DFT results

According to r²SCAN, ZnSiAsP (No. 9) (at 600 K) has a κph of 10 W m⁻¹ K⁻¹, a phonon thermal conductivity of the isotopically pure crystal of 10 W m⁻¹ K⁻¹, a lattice thermal conductivity at a grain size of 100 nm of 4.3 W m⁻¹ K⁻¹, a phonon thermal diffusivity of 5.1 mm²/s, a volumetric heat capacity at constant volume of 1.98 MJ/(m³ K) and an anharmonic phonon line width in % of frequency (heat-capacity-weighted average) of 1.6.

At the r²SCAN level, Ta2Pd3S8 (No. 55) (at 600 K) shows a lattice thermal conductivity (κl) along [100] of 2.2 W m⁻¹ K⁻¹, a b-axis lattice thermal conductivity of 1.6 W m⁻¹ K⁻¹ and a κ_lat (c axis) of 17 W m⁻¹ K⁻¹.

At the r2SCAN+U level, AgNi2CoF8 (No. 65) (at 300 K) shows a lattice thermal conductivity (κl) along [100] of 4.6 W m⁻¹ K⁻¹, a b-axis lattice thermal conductivity of 4.0 W m⁻¹ K⁻¹ and a κ_lat (c axis) of 4.8 W m⁻¹ K⁻¹.

At the r2SCAN+rVV10 level, Nb3SeBr7 (No. 156) (at 600 K) shows a lattice thermal conductivity (κl) along [100] of 2.7 W m⁻¹ K⁻¹, a b-axis lattice thermal conductivity of 2.7 W m⁻¹ K⁻¹ and a κ_lat (c axis) of 0.53 W m⁻¹ K⁻¹.